Crystal & Symmetry & System & Functional & Result & experiment \\
\hline
Mg3Cu2Si2 & Pbcm & - & DFT-r2SCAN & volumetric mass density 3.73 g/cm³; decomposition energy (negative if stable) 74 meV/atom; cohesive energy 3.32 eV atom⁻¹; DOS(E$_F$) 0.25 per eV per atom & - \\
Bi2AsTe & R-3m & (10-17) surface & r2SCAN+rVV10 & E$_{surf}$ 0.37 J/m² & - \\
monoclinic TlBrF (011) surface & Pm & - & r2SCAN+rVV10 & E$_{surf}$ 0.29 J/m² & - \\
orthorhombic scandium zirconium niobium carbide ScZr$_2$NbC$_4$ & Cmmm & - & DFT-r2SCAN & total magnetic moment per atom 0.00 Bohr magnetons per atom & - \\
hexagonal intermetallic Co$_3$InSn$_2$ (10$\bar{1}$0) surface & P6/mmm & - & DFT-r2SCAN & non-dissociative H$_2$O adsorption energy with the r2SCAN functional -0.57 eV & - \\
rhombohedral sodium terbium oxide NaTbO$_2$ & R$\bar{3}$m & - & DFT-r2SCAN & cell volume per atom 13.9 Å3/atom & - \\
monoclinic AsTeSe$_4$ & C2/m & - & optB86b-vdW & formation energy -0.01 eV atom⁻¹ & - \\
tetragonal barium strontium indium oxide Ba$_2$SrIn$_2$O$_6$ & I4/mmm & - & DFT-HSE06 & min[E$_{CB2}$(k) − E$_{CB1}$(k)] for k near the CBM (HSE06, up to 5 eV) 1.81 eV & - \\
cubic PdSbTe (100) surface & P2$_1$3 & slab: large & the study of adsorption in BEEF-vdW (on RPBE's structures) & BEEF-vdW ensemble spread of the O* binding energy 0.25 eV; BEEF-vdW uncertainty in the adsorption energy of CO 0.14 eV; σ$_{BEEF}$-vdW(ΔE$_{ads}$(O) − ΔE$_{ads}$(CO)) 0.21 eV & - \\
tetragonal intermetallic Sc$_5$Ag$_3$ & P4/mmm & - & DFT-r2SCAN & average energy of a set of vacancies 1.51 eV & - \\
cubic intermetallic Sc$_4$Co$_3$Ru (111) surface & Im$\bar{3}$m & - & DFT-r2SCAN & E$_{surf}$ 2.08 J/m² & - \\
hexagonal strontium indium arsenide SrIn$_2$As$_2$ & P6$_3$/mmc & - & r2SCAN+rVV10 & volumetric mass density 5.52 g/cm³; decomposition energy (negative if stable) -62 meV/atom; cohesive energy 3.46 eV atom⁻¹ & - \\
rhombohedral intermetallic HfNi$_3$ & R$\bar{3}$m & - & r2SCAN+rVV10 & modulus of elasticity in shear 95 GPa; Young's modulus 248 GPa & - \\
Hf3SnO8 & P2 & - & DFT-HSE06 & calculated VBM–CBM gap 5.58 eV & - \\
TaMnPt2 & I4/mmm & (213) surface & DFT-r2SCAN & E$_{surf}$ 2.26 J/m² & - \\
ilmenite-type LiNbO$_3$ & R$\bar{3}$ & - & DFT-r2SCAN & formation energy -2.78 eV atom⁻¹ & LiNbO3 (R3c): formation enthalpy -1338 kJ/mol \\
rhombohedral potassium holmium telluride KHoTe$_2$ (0001) surface & R$\bar{3}$m & - & r2SCAN+rVV10 & E$_{surf}$ 0.53 J/m² & - \\
rhombohedral intermetallic Ti$_7$Sn$_4$ & R$\bar{3}$m & - & r2SCAN+rVV10 & modulus of elasticity in shear 48 GPa; Young's modulus 125 GPa & - \\
trigonal InSiTe$_3$ & P$\bar{3}$1m & F in an interstitial position (F$_{\mathrm{i}}$) & the study of a defect in DD-RSH-CAM (with r2SCAN+rVV10's lattice and size correction) & DD-RSH-CAM donor ionization energy 0.56 eV; DD-RSH-CAM acceptor transition level of the defect relative to the valence band maximum 0.51 eV; distance of the deepest charge transition level from the closer band edge, calculated with DD-RSH-CAM 0.51 eV & - \\
trigonal Bi$_8$CdSnGe$_6$Se$_{20}$ & P3m1 & no spin & r2SCAN+rVV10 & volumetric mass density 6.89 g/cm³; cohesive energy 3.23 eV atom⁻¹ & - \\
tetragonal intermetallic FePt$_4$ & I4/m & - & DFT-r2SCAN & formation energy -0.19 eV atom⁻¹ & - \\
trigonal indium vanadium telluride In$_2$VTe$_4$ & P$\bar{3}$m1 & - & r2SCAN+rVV10, harmonic & min ω$_{opt}$(Γ) (r2SCAN, < 0 if imaginary) 25 1/cm; highest Γ-point phonon frequency without LO-TO splitting (r2SCAN) 217 1/cm; r2SCAN frequency of the softest cell-doubling mode (imaginary shown as negative) 12 1/cm; r2SCAN imaginary soft-mode frequency (most negative value, 0 if none) 0 1/cm; maximum phonon wavenumber at the r2SCAN level 217 1/cm; mean phonon wavenumber at the r²SCAN level 119 1/cm & - \\
TbCoC & P42/mmc & (101) surface & DFT-r2SCAN & E$_{surf}$ 1.85 J/m² & - \\
orthorhombic Zn$_2$AlO$_2$N (010) surface & Imm2 & - & DFT-r2SCAN & IP 5.17 eV & - \\